a collision-limit estimate on PBE0-D3(BJ) gives the gas-phase reaction Te(SiMe3)Cl → TeCl + SiMe3 (remark: not checked against measurements; spin-orbit coupling is treated only roughly) an upper-bound log10 k(p→∞) at 200 °C, with k in s⁻¹ of -11.9, an upper-bound log10 k(p→∞) at 300 °C, with k in s⁻¹ of -6.7 and an upper-bound log10 k(p→∞) at 400 °C, with k in s⁻¹ of -3.1.
a collision-limit estimate on PBE0-D3(BJ) predicts that the gas-phase reaction TaCl5(thf) → TaCl5 + THF (thf: tetrahydrofuran) (remark: not checked against measurements) has an upper-bound log10 k(p→∞) at 200 °C, with k in s⁻¹ of 8.3, an upper-bound log10 k(p→∞) at 300 °C, with k in s⁻¹ of 10.1 and an upper-bound log10 k(p→∞) at 400 °C, with k in s⁻¹ of 11.3.
a collision-limit estimate on ωB97M(2)//PBE0-D3(BJ) predicts that the gas-phase reaction BCl2(NSi2H6) → BCl2 + NSi2H6 (NSi2H6: disilylamido) (remark: not checked against measurements) has an upper-bound log10 k(p→∞) at 200 °C, with k in s⁻¹ of -43.2, an upper-bound log10 k(p→∞) at 300 °C, with k in s⁻¹ of -32.2 and an upper-bound log10 k(p→∞) at 400 °C, with k in s⁻¹ of -24.4.
a collision-limit estimate on CCSD(T)//PBE0-D3(BJ) gives the gas-phase reaction BeCl2 → BeCl + Cl (remark: not checked against measurements) an upper-bound log10 k(p→∞) at 200 °C, with k in s⁻¹ of -42.4, an upper-bound log10 k(p→∞) at 300 °C, with k in s⁻¹ of -32.1 and an upper-bound log10 k(p→∞) at 400 °C, with k in s⁻¹ of -24.9.
a collision-limit estimate on ωB97M-V//PBE0-D3(BJ) gives the gas-phase reaction AlCl2(OEt) → AlCl(OEt) + Cl (remark: not checked against measurements) an upper-bound log10 k(p→∞) at 200 °C, with k in s⁻¹ of -38.0, an upper-bound log10 k(p→∞) at 300 °C, with k in s⁻¹ of -28.4 and an upper-bound log10 k(p→∞) at 400 °C, with k in s⁻¹ of -21.7.
a collision-limit estimate on ωB97M-V//PBE0-D3(BJ) predicts that the gas-phase reaction HfCl3(OiPr) → HfCl3 + OiPr (remark: not checked against measurements) has an upper-bound log10 k(p→∞) at 200 °C, with k in s⁻¹ of -38.8, an upper-bound log10 k(p→∞) at 300 °C, with k in s⁻¹ of -28.8 and an upper-bound log10 k(p→∞) at 400 °C, with k in s⁻¹ of -21.8.
a collision-limit estimate on r2SCAN-D4//PBE0-D3(BJ) gives the gas-phase reaction Ag(iPr-amd) → Ag + iPr-amd (iPr-amd: N,N'-diisopropylacetamidinato) (remark: not checked against measurements) an upper-bound log10 k(p→∞) at 200 °C, with k in s⁻¹ of -3.8, an upper-bound log10 k(p→∞) at 300 °C, with k in s⁻¹ of -0.2 and an upper-bound log10 k(p→∞) at 400 °C, with k in s⁻¹ of 2.4.
a collision-limit estimate on CCSD(T)//PBE0-D3(BJ) gives the gas-phase reaction XeF2 → XeF + F (remark: not checked against measurements) an upper-bound log10 k(p→∞) at 200 °C, with k in s⁻¹ of -8.5, an upper-bound log10 k(p→∞) at 300 °C, with k in s⁻¹ of -4.0 and an upper-bound log10 k(p→∞) at 400 °C, with k in s⁻¹ of -0.8.